Computed values

r2SCAN+rVV10 predicts that the C49 ZrSi₂(021)/orthorhombic Sc₂S₃(001) interface has a shortest nearest-neighbor distance across the interface of 2.29 Å and an interface dipole potential step ΔV of 0.501 eV.
r2SCAN+rVV10 gives P42/mnm MnO2(100) on Fd-3m Si(100) a work of separation W_sep of 3.04 J/m², a shortest nearest-neighbor distance across the interface of 1.63 Å and an interface dipole potential step ΔV of 1.92 eV.
r2SCAN+rVV10 with HSE06 band edges gives tetragonal ThOSe(001) deposited on cubic Si(100) a valence band offset of ThOSe with respect to Si of -0.675 eV and a conduction band offset of ThOSe with respect to Si of -0.479 eV.
r2SCAN+rVV10 with HSE06 band edges predicts that marcasite-type CuSe₂(010) deposited on hexagonal MoS₂(0001) (remark: this method failed a lab check: a barrier's change between two metals on one substrate) has a ΦBn of 0.802 eV and a ΦBp of 0.644 eV.
DFT-r2SCAN gives the (10-17) surface of Y8CN3 [R-3m] a surface formation energy of 1.25 J/m².
r2SCAN+rVV10 with HSE06 band edges gives rhombohedral YOF(0001) deposited on monoclinic LaNbO₄(110) a valence band offset of YOF with respect to LaNbO₄ of -0.757 eV and a conduction band offset of YOF with respect to LaNbO₄ of 0.641 eV.
r2SCAN+rVV10 with HSE06 band edges gives R-3m GeSb2Te4(0001) on P21/c Ba2TiO4(001) a valence band offset of GeSb₂Te₄ with respect to Ba₂TiO₄ of 1.41 eV and a conduction band offset of GeSb₂Te₄ with respect to Ba₂TiO₄ of -4.12 eV.
r2SCAN+rVV10 predicts that the monoclinic As₂Se₃(010)/chalcopyrite MgGeAs₂(001) interface has a work of separation W_sep of 0.650 J/m², a shortest nearest-neighbor distance across the interface of 2.40 Å and an interface dipole potential step ΔV of 0.321 eV.
r2SCAN+rVV10 gives PtSeTe on BiTeI (remark: unreliable, as it has next to no gap) an interfacial binding energy (Eb) of 12.1 meV/Å², an interlayer distance of 3.78 Å and a potential step due to the interface dipole of -0.0480 eV.
r2SCAN+rVV10 gives monolayer MoTe2 on Pb(100) an unrelaxed interfacial cleavage energy of 0.363 J/m², an interlayer distance of 3.46 Å, a contact work function of 3.98 eV and a change in vacuum level upon adsorption of the 2D material of 0.187 eV.
r2SCAN+rVV10 with HSE06 band edges gives tetragonal Ba₂PbO₄(001) deposited on monoclinic Ga₂O₃(100) a valence band offset of Ba₂PbO₄ with respect to Ga₂O₃ of 0.899 eV and a conduction band offset of Ba₂PbO₄ with respect to Ga₂O₃ of -0.859 eV.
r2SCAN+rVV10 gives the monoclinic NbSe₃(001)/zinc-blende AlSb(110) interface a shortest nearest-neighbor distance across the interface of 2.43 Å and an interface dipole potential step ΔV of 0.192 eV.